At the Boltzmann equation in r²SCAN+U level, Cu3MoO6 (copper molybdenum oxide) (Pa-3) (temperature: 300) shows a mean width of the phonons, as a share of their frequency, in r2SCAN+U at 300 K of 5.8 % and a share of the lattice thermal conductivity that is tunnelling between modes in r2SCAN+U at 300 K of 35 %.
According to DFT (r2SCAN), intermetallic SmAgBi2 (P4/nmm) has a phonon-limited resistivity at 300 K of 22.6 μΩ cm.